HSE06 run on cubic ordered Ga0.25Al0.75P (space group P-43m, no. 215), arsenic on the gallium site (AsGa), an ordered alloy finished: zero-phonon line (ZPL) for hole capture at q = 0 = 1.33 eV, relaxation energy E_rel (hole capture, initial charge 0) = 0.19 eV, mean energy of the phonons coupled to hole capture by a centre of charge 0 = 44 meV, Huang–Rhys factor (lower bound) for hole capture in the 0 charge state = 4.4, classical activation energy for non-radiative capture of a hole by the defect with charge 0 = 1.72 eV, emission peak energy for radiative hole capture in charge state 0 = 1.14 eV